Calculated properties

| Crystal | Symmetry | System | Method | Remark | Result |
|---|---|---|---|---|---|
| 4H-SiC | - | complex formed by a Ti dopant on a Si site and interstitial C, 4H polytype, charge -1, spin 1/2, on the quasi-cubic site of Si, about Cs symmetry, nucleus: Si with 4 C at 1.80 to 1.90 Å, 2.62 Å from the atom with the most spin, mean of 2 alike | DFT-HSE06 | the isotropic part lacks core polarization | smallest-magnitude principal value of the ²⁹Si hyperfine tensor -131 MHz; middle principal silicon-29 HFC value by magnitude -132 MHz; largest-magnitude principal component of A(²⁹Si) -159 MHz |
| α-quartz SiO<sub>2</sub> | P3<sub>2</sub>21 | complex formed by a S dopant on an O site and a Sn dopant on a Si site, M<sub>tot</sub> = 0 μ_B at q = +2, M<sub>tot</sub> = 1 μ_B at q = +1, metastable state at q = +1 | DFT-r2SCAN | it has rearranged away from the named sites; one charge is never the lowest (negative U); one vibration describes it poorly; such barriers missed their lab check, and real ones can be far lower | E<sub>b</sub> (Marcus), electron capture, q = +2 2.37 eV; classical h⁺ capture barrier (CCD curve crossing, q<sub>initial</sub> = +1) 0.02 eV; Marcus activation energy for hole capture by the defect in charge state +1 0.03 eV |
| SiMe2(NMe2)2 adsorbed on chlorinated rutile TiO2(110), with 2.6 terminal Cl and 2.6 bridging Cl per nm² | - | intact molecule, surface coverage 0.87 nm^-2 | r2SCAN+rVV10 | the gap nearly closes, so it's sensitive to the cell and method | adsorption-induced deformation energy of the surface 0.14 eV; adsorbate strain energy (distortion/interaction analysis) 0.07 eV; adsorbate-slab interaction energy, excluding deformation energies -1.19 eV; dispersion component of the adsorption energy from the nonlocal correlation functional -0.57 eV |
| clean GaAs(110), strained by +1.5% in its plane | - | reaction PH3(g) → PH2* + H* (dissociative adsorption; PH2 goes to the Ga atom and H to the As atom) at two bonded surface atoms (bare Ga and bare As), 1.39 nm² cell | r2SCAN+rVV10 | not checked against measurements | precursor-state adsorption energy before reaction (negative = bound) -0.83 eV; reaction energy relative to the separated reactants -0.60 eV |
| cubic W | Im-3m | solute element Ru at the (110)-oriented free surface, (5 4 -1) vicinal slab, no reconstruction, steps ∥ [1-11], terraces 11.6 Å across, 1 Ru/8.2 Å of step, Ru-for-W substitution at the step edge | r2SCAN+rVV10 on rescaled PBEsol geometries | - | Ru site moment, m(Ru) 0.0 Bohr magnetons |
| bare tetragonal W<sub>2</sub>N(001), of the β-Mo<sub>2</sub>N type | - | ordered monolayer of the carboxylic acid C19H38O2 (R-COOH → RCOO* + ½ H2, R = octadecyl) | rev-vdW-DF2 | this kind of calculation missed its lab check | grafting density that minimizes the energy per molecule (candidates 3.64 and 5.46) 5.46 molecules/nm² |
| monoclinic HfO<sub>2</sub> | - | complex formed by a C dopant on an O site and a Si dopant on a Hf site, 3-fold Hf-coordinated O site, mean distance 2.08 Å, total magnetic moment 1 μB for q = +3 and 0 μB for q = +2 | DD-r2SCAN | it has rearranged away from the named sites | ε(2+/3+) − E<sub>v</sub> 3.18 eV; E<sub>c</sub> − ε(2+/3+) 3.40 eV |
| Li segregated at the Σ5 (310)[001] symmetric tilt grain boundary in fcc Cu | - | A = 0.81 nm² per solute | DFT-PBEsol | the same calculation in r2SCAN missed its lab check | solute binding energy at the most stable site relative to a substitutional site in bulk Cu, negative if bound -0.44 eV |
| Ni(dmap)2 adsorbed on Ni/Si-terminated NiSi(111) precovered with 13.0 Si per nm² | - | 1.54 nm² cell, dmap: 1-dimethylamino-2-propoxide | rev-vdW-DF2 | this method missed its lab check on clean surfaces; the search may have missed a lower arrangement of the layer | adsorption energy E<sub>ads</sub> (negative = bound) -1.75 eV |
| In<sub>2</sub>O<sub>3</sub> in the amorphous state | - | O atom (bonded to 4 In at 2.06 to 2.31 Å), defect-free, melt-quenched sample 6 | HSE06 on r2SCAN geometries | such values missed their lab check; a learned potential made the glass | ¹⁷O quadrupole coupling constant (C_Q) 3.64 MHz |
| beta-Ga<sub>2</sub>O<sub>3</sub> | - | complex formed by a Ti dopant on a Ga site and interstitial O, charge 0, spin 1/2, on the Ga site with 6 O at a mean 2.00 Å, about C1 symmetry, nucleus: Ga with 4 O at 1.83 to 1.90 Å, 2.38 Å from the atom with the most spin | PBEsol on HSE06 geometries | this charge is never the stable one | C<sub>Q</sub>(⁶⁹Ga) 24.0 MHz; Voronoi spin population of the atom -0.003 electrons |
| wurtzite InN | P6<sub>3</sub>mc | K at an interstitial site, μ_K = -1.32 eV referenced to elemental K | r2SCAN with HSE06 band edges | an unsure finite-size correction; a lower state may be missing; not checked against measurements | defect formation energy at the valence band maximum (q = +1) 3.77 eV; midgap formation energy 4.11 eV |
| wurtzite Zn<sub>0.67</sub>Mg<sub>0.33</sub>O doped with In (4.17% of cation sites), charge-compensated by cation vacancies (2.08% of cation sites) | - | zero pressure, single Zn<sub>29</sub>Mg<sub>16</sub>In<sub>2</sub>O<sub>48</sub> SQS realization, uniform (no nucleation or domain walls) switching through the layered hexagonal structure | DFT (LDA) | not checked against measurements | ferroelectric switching barrier 33.3 meV per formula unit; energy offset of the reversed-polarization state from the starting state, without dopant migration 0.3 meV per formula unit; P<sub>s</sub> along c (ΔP/2) 77.4 μC cm⁻² |
| elementary step SiH<sub>2</sub>I<sub>2</sub>* → SiHI<sub>2</sub>* + H* on the Co/Si-terminated CoSi(100) surface precovered by 0.6 iPr-dad nm⁻² | - | 1.56 nm² cell, iPr-dad: 1,4-diisopropyl-1,4-diazabutadiene | rev-vdW-DF2 | not checked against measurements; an adsorbed state may be short-lived; it may split as it lands | energy of reaction with all species adsorbed separately -0.37 eV |
| amorphous oxide of In and Ga in the atomic ratio 1:2 | - | O atom (bonded to 1 In and 2 Ga; 3.96 Å from the defect) at interstitial H (charge -1; as H on metal; nearest metals Ga at 1.7 Å, In at 1.9 Å, In at 2.4 Å, Ga at 2.9 Å and Ga at 3.4 Å) | DFT-r2SCAN | such values missed their lab check; a learned potential made the glass; usually not the lowest form at this charge | ¹⁷O quadrupole coupling constant (C_Q) 4.82 MHz; quadrupolar asymmetry parameter η<sub>Q</sub> 0.36 |
| interstitial F at the coincidence interface of Si-terminated CoSi2(111) with β-Si3N4(0001) | - | one solute per 0.49 nm² of interface, lattice-matched at 4:1 surface cells with a 0° twist, mismatch strain of -1.2% and -1.2% taken up by Si<sub>3</sub>N<sub>4</sub> | DFT-r2SCAN | not checked against measurements; an idealized interface, with no sites tried inside the Si3N4; depends on the coverage, as the cell is narrow; may not be fully relaxed; the fracture surfaces are metastable | free-surface segregation energy from its most stable form, which pushes one Co off its site into an interstice, in bulk CoSi2 (negative if bound) (solute on the CoSi2 fracture surface) -3.30 eV |
| the reaction SiClF2* → SiClF* + F* on Si-terminated ZrSi2(021) (axes c < a < b) | - | - | rev-vdW-DF2 | this method missed its lab check | activation energy from the adsorbed reactant 0.92 eV |
| amorphous In-Ga-Zn oxide (In:Ga:Zn = 1:3:6) | - | Zn atom (bonded to 4 O; 3.45 Å from the defect) at an O vacancy holding one H (charge -1; as H on metal; the missing O was bonded to 2 Ga and 1 Zn; nearest metals Ga at 1.7 Å, Zn at 1.9 Å, Ga at 2.5 Å, Zn at 3.2 Å and Ga at 3.3 Å) | DFT-r2SCAN | such values missed their lab check; a learned potential made the glass; it may ionize in a larger cell; metals trap two of the electrons, and in HSE06 such forms are almost never as stable as charge +1 | ⁶⁷Zn quadrupolar coupling constant C_Q 13.1 MHz; quadrupolar asymmetry parameter η<sub>Q</sub> 0.29 |
| Mo((CH<sub>3</sub>)<sub>3</sub>CN)2Cl<sub>2</sub>* → Mo((CH<sub>3</sub>)<sub>3</sub>CN)2Cl* + Cl* on Mo(110) with 11.4 Si nm⁻² preadsorbed | - | cell cross-section 1.75 nm^2 | optB88-vdW//rev-vdW-DF2 | the same calculation in rev-vdW-DF2 missed its lab check on clean surfaces' barriers; the surface itself rearranges; an adsorbed state may be short-lived | activation energy from the adsorbed reactant 0.28 eV |
| bilayer of GaSe-type GaInSe2 (Se-Ga-In-Se from the bottom) on GaSe-type GaInSe2 (Se-In-Ga-Se from the bottom) sliding from AbbA BccB to AbbA CaaC stacking | - | stacking listed bottom to top, anions in uppercase | optB86b-vdW | not checked against measurements | in-plane lattice constant held at the single-layer value 3.893 Å; shift in the vacuum electrostatic potential step, Δ(V<sub>above</sub> − V<sub>below</sub>) 44.1 mV; 2D ferroelectric polarization (half the magnitude of the out-of-plane dipole change per area on switching) 0.195 pC/m; 2D elastic stiffness constant C<sub>11</sub> of the monolayer 60.9 N/m; 2D elastic stiffness constant C<sub>12</sub> of the monolayer 15.4 N/m |
| cleavage of Si<sub>3</sub>H<sub>8</sub>* into SiH<sub>3</sub>SiHSiH<sub>3</sub>* + H* on a TaSi<sub>2</sub>(10-12) slab terminated by Si and pre-covered by 7.9 CH<sub>3</sub> per nm² | - | cell cross-section 1.53 nm^2 | RPBE//rev-vdW-DF2 | the surface itself rearranges; the layer rearranges into a higher form than its reference, and a lower one may exist; an adsorbed state may be short-lived; the layer has a lower arrangement that the search missed; the saddle has no imaginary mode on a rigid slab; counts from the reactant's rearranged layer; the top may be too high, as its layer is in a higher form than the reactant's; the saddle is mainly another motion than the bond's breaking; further bonds break past the saddle | reverse reaction barrier with respect to separately adsorbed products 2.10 eV |
| monoclinic ZrO<sub>2</sub> | P2<sub>1</sub>/c | Ru dopant on a Zr site, charge -3, spin 1/2, about C1 symmetry, nucleus: Zr with 7 O at 1.98 to 2.30 Å, 3.65 Å from the atom with the most spin | DFT-HSE06 | hardly checked against measurements for such a metal; this charge is never the stable one; the isotropic part is numerically unsure by about 3 MHz; the isotropic part lacks core polarization | ⁹¹Zr isotropic hyperfine coupling constant 2.50 MHz |
| hexagonal AlN | P6<sub>3</sub>mc | cleavage fracture on a (10-10) plane decorated with Zn_Al substitutional defects, wurtzite, 1.62 Zn atoms/nm² (1 per 4 primitive surface cells), charge-neutral supercell, cleaved across an interlayer spacing of 1.79 Å, both faces terminated by Al and N | DFT-r2SCAN | - | energy per unit area to pull the two halves far apart without relaxation 5.561 J/m2 |
| SiCl<sub>2</sub>* → SiCl* + Cl* on the Si-terminated Mo<sub>5</sub>Si<sub>3</sub>(110) surface | - | - | harmonic transition-state theory on rev-vdW-DF2 | this method missed its lab check on barriers | log10 of the forward rate constant in s⁻¹ at 200 °C 4.4; log10 of the forward rate constant in s⁻¹ at 300 °C 5.8; log10 of the forward rate constant in s⁻¹ at 400 °C 6.8; lg(k<sub>rev</sub>/s⁻¹) at 300 °C, site-normalised, unit coverages 3.1; base-10 logarithm of the reactive sticking coefficient at 300 °C 0.0 |
| splitting of CHCHCH* into C<sub>2</sub>H<sub>2</sub>* + CH* on the mixed cobalt/silicon-terminated CoSi<sub>2</sub>(110) surface | - | - | rev-vdW-DF2 | the barrier may be too low, as DFT didn't follow the whole path; a much lower path may exist | r‡(C–C), breaking bond 2.43 Å; imaginary frequency of the transition state (magnitude, rigid slab) 258 cm-1; transition-state net Bader charge of the adsorbate -2.84 e; ΔE<sub>ZPE</sub>‡ for the forward reaction -0.15 eV |
| the gas-phase dissociative electron attachment e⁻ + Nb(iPr)F4 → NbF4⁻ + iPr | - | - | ωB97M-V//ωB97X-D3(BJ) | not checked against measurements | reaction threshold energy from thermochemistry at 0 K 0.40 eV |
| the reaction Ir(hfac)(CO)2(g) + Zn(C2H5)2(g) → Ir(s) + Zn(C2H5)(hfac)(g) + C2H4(g) + 2 CO(g) + 1/2 H2(g) | - | hfac: hexafluoroacetylacetonate | CCSD(T) with measured sublimation enthalpies | - | ΔH(298 K) of reaction 0.58 eV |
| perovskite SrZrO3 with 1 Y for Zr and 1 Ta for Zr in 8 formula units | - | lowest arrangement found, stress-free, space group P-1, pseudocubic axes a ≤ b ≤ c, single domain at 0 K and fixed strain | DFT-PBEsol | not checked against measurements | dielectric constant along a between fields of ±1 MV/cm 50.0; polarization change ΔP along a under an applied field of 1 MV/cm 4.34 μC cm⁻²; energy-storage density W at E = 1 MV/cm (E ∥ a) 2.15 J/cm³ |
| luzonite Ga3AlAs4 | P-43m | Ge on Ga's site, an ordered alloy | DFT-HSE06 | a less sure level; this method missed its lab check | ε(0/1+) − E<sub>v</sub> 1.65 eV; E<sub>c</sub> − ε(0/1+) 0.02 eV |
| a-HfO<sub>2</sub> on a-In<sub>2</sub>O<sub>3</sub> | - | Hf atom (bonded to 6 O at 2.00 to 2.20 Å; 3.0 Å from the defect's centre; 0.5 Å into the amorphous HfO2 from the interface) at an O vacancy with added N (charge +5; 0.4 Å into the amorphous In2O3 from the interface) in a stack | r2SCAN ΔSCF on HSE06 geometries | atoms' shifts narrowly missed their lab check; one small model of the interface; includes a wider rearrangement of the stack; an unsure alignment; atoms move off their sites; the passivant doesn't stay bonded at the defect; a lower structure may be missing; the frozen core made Hf's shifts 21% too large in test molecules | Hf 4f binding energy shift relative to the average inside the defect-free amorphous HfO<sub>2</sub> 0.08 eV |
| the aqueous equilibrium [Hg(C3H4N2)(H2O)5]²⁺ ⇌ [Hg(C3H4N2)(OH)(H2O)2]⁺ + 2 H2O + H⁺ | - | ligand, in any protonation state: imidazole | PBE0-D3(BJ)/SMD//B3LYP-D4 with 12 explicit outer waters | the same calculation in ωB97M-V/SMD missed its lab check; the method's mean absolute error on like measurements is 2.2 log units | negative base-10 logarithm of the acid dissociation constant at 25 °C -0.7 |
| reactant complex of the gas-phase ligand exchange Ti(N(CH3)2)2Cl2 + Zn(C2H5)2 → Ti(N(CH3)2)2(C2H5)Cl + Zn(C2H5)Cl | - | S = 0 | PW6B95-D3(BJ)//ωB97X-D3(BJ) | not checked against measurements | relative enthalpy ΔH at 298 K (isolated reactants taken as zero) -34.8 kJ mol⁻¹ |